Q: What does r2SCAN+rVV10 give for a surface Si atom (bonded to 3 Ge, and to Ti of the adsorbate; 0.1 Å above the adsorbate-free surface's top heavy atom) beside the adsorbed product of the step Si-H* + Ti(OiPr)4 → Si-Ti(OiPr)3* + iPrOH on dimerized (100) surface of Si$_{0.5}$Ge$_{0.5}$ with (2×1) periodicity and one hydrogen atom adsorbed on each dimer atom (θ = 0.82 nm⁻²) (remark: one random arrangement of the alloy; the product may have lower forms)?
A: The shortest Si-Ge bond distance is 2.40 Å, the longest Si-Ge bond distance is 2.46 Å and the interatomic distance of the Si-Ti bond (substrate to adsorbate) is 2.60 Å.